Computed values

| crystal | case | method | remark | initial-state O 1s binding-energy shift (relative to its element's mean in the defect-free film) [eV] | initial-state O 1s binding-energy shift (relative to the same atom without the defect) [eV] |
|---|---|---|---|---|---|
| amorphous InGaZnO4 of low density (5.53 g/cm³) | O atom (neighbours Ga at 1.93 Å (which has 4 O), Ga at 1.96 Å (4 O), Ga at 1.97 Å (4 O), Ga at 2.13 Å (5 O); 2.21 Å from the defect) at an O vacancy (charge +2; the missing O was bonded to 2 Ga and 1 Zn; nearest metals Ga at 1.8 Å, Zn at 2.0 Å, Ga at 2.1 Å, Ga at 3.3 Å and Ga at 3.7 Å) | r²SCAN | not checked against measurements; a learned potential made the glass; without the cell's charged background, about 0.2 eV higher per unit of positive charge; with the core hole its sign may differ | 1.44 | 1.04 |